At the r²SCAN level, TaNb2VO10 (No. 6) (+1% uniaxial strain parallel to [010]) shows an electron band mass of 2.23 m₀. According to GGA-PBEsol, orthorhombic tridymite (SiO2) (No. 20) (+4.5% uniaxial strain parallel to [010]) has an electron band mass of 0.56 m₀. As measured, SiO2 (amorphous) has an electron mass of 0.5 m_e (film, tunnelling effective mass, thermally grown thin oxide, Fowler-Nordheim tunnelling). At the GGA-PBEsol level, Ba2PbZr3O9 (No. 123) (external pressure of 10 GPa) shows an electron band mass of 0.54 m₀. According to DFT-LDA, Cs2PbSnBr6 (No. 225) (under uniaxial strain of +1.6% in the [001] direction, other dimensions fixed) has an electron band mass of 0.12 m₀.